AuPd2In3 (P4/mmm)
functional: HSEsol+SOC
DOS near E_F (about ±0.2 eV): 0.220 states/eV per atom